DFT results

DFT (PBE) run on cubic argentous oxide (space group Pn-3m, cubic) finished: crystallographic density Dx = 6.906 g/cm3, ⟨dNN⟩ = 2.084 Å, lattice parameter a = 4.812 Å, average distance from Ag to its 2 nearest neighbors = 2.084 Å [lab value: density = 7.1 g/cm³ (293 to 298 K), a = 4.74 Å (C3 (cuprite type), diffraction)]
DFT (PBEsol) run on InGaO₃ (space group R32, rhombohedral) finished: crystallographic density Dx = 6.907 g/cm3, ⟨dNN⟩ = 2.029 Å, lattice parameter a = 5.280 Å, lattice parameter c = 13.90 Å, average distance from In to its 6 nearest neighbors = 2.182 Å
DFT (PBEsol) run on Na3Li3Cl4Br2 (space group C2/m) finished: crystallographic density Dx = 2.643 g/cm3, ⟨dNN⟩ = 2.614 Å, lattice parameter a = 6.684 Å, unit-cell parameter b = 11.67 Å, lattice parameter c = 6.652 Å, conventional-cell β = 108.6 deg
DFT (PBE) run on Al₂GaIn₅N₈ (space group Pm, monoclinic) finished: crystallographic density Dx = 6.032 g/cm3, ⟨dNN⟩ = 2.001 Å, lattice parameter a = 5.550 Å, unit-cell parameter b = 3.393 Å, lattice parameter c = 11.84 Å, conventional-cell β = 90.02 deg
r2SCAN meta-GGA run on Al₂Sc₃N₅ (space group C2/m, monoclinic) finished: crystallographic density Dx = 4.177 g/cm3, ⟨dNN⟩ = 2.078 Å, lattice parameter a = 9.591 Å, unit-cell parameter b = 4.402 Å, lattice parameter c = 6.772 Å, conventional-cell β = 134.0 deg
DFT (PBE) run on Al4SbAs3 (space group P-43m) finished: crystallographic density Dx = 3.753 g/cm3, ⟨dNN⟩ = 2.523 Å, lattice parameter a = 5.859 Å, average distance from Sb to its 4 nearest neighbors = 2.629 Å, average distance from As to its 4 nearest neighbors = 2.508 Å
PBE+D3(BJ) run on SeS₅ (space group C2, monoclinic) finished: crystallographic density Dx = 2.774 g/cm3, ⟨dNN⟩ = 2.105 Å, lattice parameter a = 11.79 Å, unit-cell parameter b = 4.178 Å, lattice parameter c = 7.576 Å, conventional-cell β = 129.9 deg
DFT (PBEsol) run on Ru2TaNbO8 (space group Immm) finished: crystallographic density Dx = 7.557 g/cm3, ⟨dNN⟩ = 1.996 Å, lattice parameter a = 6.207 Å, unit-cell parameter b = 6.486 Å, lattice parameter c = 6.593 Å, average distance from Nb to its 6 nearest neighbors = 2.009 Å
DFT-LDA run on Si₃C (space group Fmm2, orthorhombic) finished: crystallographic density Dx = 2.651 g/cm3, ⟨dNN⟩ = 1.912 Å, lattice parameter a = 3.245 Å, unit-cell parameter b = 8.907 Å, lattice parameter c = 8.344 Å, average distance from Si to its 4 nearest neighbors = 2.185 Å
DFT (PBE) run on Ga₂SbP (space group P-4m2, tetragonal) finished: crystallographic density Dx = 4.820 g/cm3, ⟨dNN⟩ = 2.496 Å, average distance from P to its 4 nearest neighbors = 2.451 Å, average distance from Sb to its 4 nearest neighbors = 2.631 Å
DFT-LDA run on HfTi3N4 (space group Pm-3m) finished: crystallographic density Dx = 8.097 g/cm3, ⟨dNN⟩ = 2.132 Å, lattice parameter a = 4.264 Å, average distance from Ti to its 6 nearest neighbors = 2.132 Å, average distance from Hf to its 6 nearest neighbors = 2.132 Å
DFT (PBEsol) run on MoNb₃Ta₂ (space group P-3m1, trigonal) finished: crystallographic density Dx = 11.93 g/cm3, ⟨dNN⟩ = 2.784 Å, lattice parameter a = 4.605 Å, lattice parameter c = 5.583 Å, average distance from Ta to its 8 nearest neighbors = 2.816 Å, average distance from Mo to its 8 nearest neighbors = 2.800 Å